Computed values

* amorphous In-Ga-Zn-O (In:Ga:Zn = 1:4:1), O atom (bonded to 3 Ga at 1.83 to 1.93 Å), defect-free, quenched sample 7: LAK on r2SCAN geometries (remark: such values missed their lab check; a learned potential made the glass) ¹⁷O quadrupolar coupling constant C_Q 5.70 MHz
* amorphous oxide of Ga and Zn in the atomic ratio 2:1, O atom (bonded to 2 Ga and 1 Zn at 1.87 to 1.96 Å), defect-free, quenched sample 4: r2SCAN with semicore states (remark: such values missed their lab check; a learned potential made the glass) ¹⁷O quadrupolar coupling constant C_Q 5.17 MHz